DFT results

| Crystal | Symmetry | Case | Theory | Remark | Result |
|---|---|---|---|---|---|
| K2Na2H4SeS3 | Cm | +2.25% shear strain between [100] and [010] | r²SCAN | - | mean distance to the nearest neighbour 1.861 Å; shortest distance from H to its first shell of neighbours 1.344 Å; longest distance from H to its first shell of neighbours 1.468 Å |
| SnW2S5Se | - | 2D form | PBE | - | mean distance to the nearest neighbour 2.456 Å; height between the outermost atoms 3.310 Å; lattice constant a 3.301 Å; lattice constant b 18.36 Å; mean distance from the Sn site to its 6 nearest neighbours 2.718 Å |
| Cd3Mg4O7 | Imm2 | +1% uniaxial strain along [010], other dimensions held | r²SCAN | - | mean distance to the nearest neighbour 2.027 Å; shortest distance from Cd to its first shell of neighbours 2.200 Å; longest distance from Cd to its first shell of neighbours 2.227 Å |
| IrPt2NiSi4 | Pm | -4.5% biaxial strain in the (001) plane, other dimensions held | PBEsol | - | mean distance to the nearest neighbour 2.322 Å; shortest distance from Ni to its first shell of neighbours 2.297 Å; longest distance from Ni to its first shell of neighbours 2.798 Å |
| Li4Pd2AgAl | R-3m | on the lattice of Li4Au2AgAl | PBEsol | - | mean distance to the nearest neighbour 2.587 Å; mean distance from the Pd site to its 14 nearest neighbours 2.832 Å |
| KLaTi2O6 | P4/mmm | +3.6% shear strain between [100] and [001] | PBEsol | - | mean distance to the nearest neighbour 2.082 Å; shortest distance from La to its first shell of neighbours 2.617 Å; longest distance from La to its first shell of neighbours 2.748 Å |
| alpha-Bi2SeO5 | Aem2 | -4.5% biaxial strain in the (100) plane, other dimensions held | r²SCAN+D3(BJ) | - | mean distance to the nearest neighbour 1.919 Å; shortest distance from O to its first shell of neighbours 1.697 Å; longest distance from O to its first shell of neighbours 2.400 Å |
| Ti2SnMoS8 | C2/m | +1.8% shear strain between [010] and [100] | PBEsol | - | mean distance to the nearest neighbour 2.415 Å; shortest distance from S to its first shell of neighbours 2.395 Å; longest distance from S to its first shell of neighbours 2.619 Å |
| ordered W0.25Mo0.75Te2 | Pmm2 | +1.6% biaxial strain in the (010) plane, other dimensions held | rev-vdW-DF2 | - | mean distance to the nearest neighbour 2.744 Å; shortest distance from Te to its first shell of neighbours 2.743 Å; longest distance from Te to its first shell of neighbours 2.747 Å |
| IrCuAl3 | P3m1 | on the lattice of CoCuAl3 | PBEsol | - | mean distance to the nearest neighbour 2.403 Å; mean distance from the Ir site to its 11 nearest neighbours 2.548 Å |
| GdCoNi4 | Cmmm | +1.5% uniaxial strain along [100], other dimensions held | PBEsol | - | mean distance to the nearest neighbour 2.454 Å; shortest distance from Gd to its first shell of neighbours 2.799 Å; longest distance from Gd to its first shell of neighbours 3.155 Å |
| Al3PAsSb | Cm | on the lattice of Ga3PAsSb | PBE | - | mean distance to the nearest neighbour 2.457 Å; mean distance from the Al site to its 4 nearest neighbours 2.522 Å |
| vanadium diselenide | - | 2D form, -1% biaxial strain in its plane | PBE | - | mean distance to the nearest neighbour 2.497 Å; height between the outermost atoms 3.218 Å; shortest distance from V to its first shell of neighbours 2.497 Å; longest distance from V to its first shell of neighbours 2.497 Å |
| ScAs2S4I | P4/mmm | on the lattice of ScSb2S4I | r²SCAN | - | mean distance to the nearest neighbour 2.664 Å; mean distance from the As site to its 4 nearest neighbours 2.545 Å |
| Cd2AsBr | P3m1 | on the lattice of Cd2AsI | PBE+D3(BJ) | - | mean distance to the nearest neighbour 2.663 Å; mean distance from the Br site to its 3 nearest neighbours 2.926 Å |
| LN | C2/m | +1% biaxial strain in the (001) plane, other dimensions held | PBEsol | - | mean distance to the nearest neighbour 1.968 Å; shortest distance from O to its first shell of neighbours 1.946 Å; longest distance from O to its first shell of neighbours 2.103 Å |
| SnSTe | P-6m2 | on the lattice of ReSTe | PBE+D3(BJ) | - | mean distance to the nearest neighbour 2.779 Å; mean distance from the Sn site to its 6 nearest neighbours 2.802 Å |
| Ru5Si3 | Pbam | +1.6% biaxial strain in the (001) plane, other dimensions held | PBEsol | - | mean distance to the nearest neighbour 2.437 Å; shortest distance from Si to its first shell of neighbours 2.397 Å; longest distance from Si to its first shell of neighbours 3.149 Å |
| Ga3P2As | I-4m2 | on the lattice of In3P2As | PBE | - | mean distance to the nearest neighbour 2.603 Å; mean distance from the Ga site to its 4 nearest neighbours 2.613 Å |
| TiMoN2 | Pmm2 | on the lattice of CrMoN2 | PBEsol | - | mean distance to the nearest neighbour 2.079 Å; mean distance from the Ti site to its 6 nearest neighbours 2.080 Å |
| ordered Ge0.25Si0.75O2 | C2/m | +2.25% biaxial strain in the (010) plane, other dimensions held | PBE | - | mean distance to the nearest neighbour 1.792 Å; shortest distance from Ge to its first shell of neighbours 1.879 Å; longest distance from Ge to its first shell of neighbours 1.984 Å |
| K2La2SiC3O12 | Pm | +2.25% biaxial strain in the (001) plane, other dimensions held | PBEsol | - | mean distance to the nearest neighbour 1.609 Å; shortest distance from C to its first shell of neighbours 1.272 Å; longest distance from C to its first shell of neighbours 1.310 Å |
| ordered Hf0.25Ti0.75Se2 | I-42m | on the lattice of HfZr3Se8 | PBEsol | - | mean distance to the nearest neighbour 2.551 Å; mean distance from the Ti site to its first shell of neighbours 2.800 Å |
| Pd3As | I-4 | on the lattice of Pd3P | LDA | - | mean distance to the nearest neighbour 2.418 Å; mean distance from the As site to its 9 nearest neighbours 2.471 Å |
| TiSSe | - | 2D form | LDA | - | mean distance to the nearest neighbour 2.421 Å; height between the outermost atoms 2.962 Å; lattice constant a 3.373 Å; mean distance from the Ti site to its 6 nearest neighbours 2.449 Å |
| Sn2GeSeTe2 | P-3m1 | +1.6% biaxial strain in the (0001) plane, other dimensions held | PBEsol | - | mean distance to the nearest neighbour 3.007 Å; shortest distance from Ge to its first shell of neighbours 3.002 Å; longest distance from Ge to its first shell of neighbours 3.002 Å |
| strontium plumbate | P3m1 | - | PBE | doubtful | mean distance to the nearest neighbour 2.305 Å |
| SnSi7Ge8 | P-4m2 | +3% shear strain between [001] and [100] | PBEsol | - | mean distance to the nearest neighbour 2.411 Å; shortest distance from Si to its first shell of neighbours 2.391 Å; longest distance from Si to its first shell of neighbours 2.435 Å |
| Sn3CdO4 | P4mm | on the lattice of Sn3ZnO4 | PBE+D3(BJ) | - | mean distance to the nearest neighbour 2.216 Å; mean distance from the Cd site to its 4 nearest neighbours 2.289 Å |
| TiNiSi4 | R-3m | -4.5% uniaxial strain along [1-100], other dimensions held | PBEsol | - | mean distance to the nearest neighbour 2.326 Å; shortest distance from Ni to its first shell of neighbours 2.287 Å; longest distance from Ni to its first shell of neighbours 2.314 Å |
| Bi2Te2Se | - | sheet, -0.8% biaxial strain in its plane | PBEsol | - | mean distance to the nearest neighbour 3.030 Å; height between the outermost atoms 7.269 Å; shortest distance from Se to its first shell of neighbours 3.066 Å; longest distance from Se to its first shell of neighbours 3.066 Å |
| AlBNP | P-6m2 | -4.5% uniaxial strain along [11-20], other dimensions held | PBE+D3(BJ) | - | mean distance to the nearest neighbour 1.777 Å; shortest distance from P to its first shell of neighbours 1.775 Å; longest distance from P to its first shell of neighbours 1.796 Å |